First-principles data

Formula & Case & Functional & Remark & ∠(O–Ge–O)_max [degrees] \\
\hline
gaseous GeH(OMe)3⁻ & doublet, anion of: trimethoxygermane & ωB97X-D3(BJ) & the ion is at best metastable & 168 \\